First-principles data

At the transition-state theory on r2SCAN+rVV10 level, the reaction RuCpEt(CO)2 → C9H9O2Ru* + H* (by C-H scission; RuCpEt(CO)2 = dicarbonyl(cyclopentadienyl)(ethyl)ruthenium) on bare (001) face of TiSi<sub>2</sub> in the C54 structure (Strukturbericht notation) (10 Pa gas pressure, 1.57 nm² cell) (remark: this method missed its lab check on sticking probabilities; a bond of the adsorbed molecule is much longer than in the gas; includes a rearrangement of the surface; the slab has a lower form) shows a log k (base 10, k in s⁻¹) for the surface reaction from the adsorbed state at 250 °C of 5.7.
At the transition-state theory on rev-vdW-DF2//r2SCAN+rVV10 level, the reaction AlCl3 → AlCl2* + Cl* at a full inhibitor layer of aniline (bound by aniline → C6H6N* + ½ H2; 5.4 per nm²), less one molecule per cell, on bare (111) face of copper (10 Pa gas pressure, 1.48 nm² cell) (remark: not checked against measurements; from a constrained structure, not a true saddle; the top may be a constrained point on the way into the layer; with estimated vibrations) shows a log k (base 10, k in s⁻¹) for the surface reaction from the adsorbed state at 250 °C of 5.2.
According to transition-state theory on optB88-vdW//r2SCAN+rVV10, the reaction O-[C6H11]* + Hf(NMe2)4 → O-Hf(NMe2)3* + [C6H11]NMe2* (Hf(NMe2)4 = tetrakis(dimethylamido)hafnium) at a full inhibitor layer of 3-hexyne (bound by hexyne + H* → C6H11*; 2.8 per nm²), less one molecule per cell, on wurtzite CoO(0001) with 5.7 bridging OH per nm² (a model of cobalt's native oxide) (1.40 nm² cell, gas at 10 Pa) (remark: not checked against measurements; an unconfirmed saddle; this method nearly closes the oxide's gap; with estimated vibrations) has a log k (base 10, k in s⁻¹) for the surface reaction from the adsorbed state at 250 °C of -7.1.
According to transition-state theory on rev-vdW-DF2//r2SCAN+rVV10, the reaction [C5H7O2]* + MoF6 → F* + [C5H7O2]MoF5* at a full inhibitor layer of acetylacetone (enol) (bound by Hacac → C5H7O2* + ½ H2; 3.4 per nm²) on TiN(100) (clean surface) (10 Pa gas pressure, 1.78 nm² cell) (remark: not checked against measurements; each molecule is taken to wait as the bound ion; from a constrained structure, not a true saddle; its electronic state is in doubt; the adsorbed precursor is ionized, so this holds only at about one per cell; with estimated vibrations) has a log k (base 10, k in s⁻¹) for the surface reaction from the adsorbed state at 400 °C of -13.0.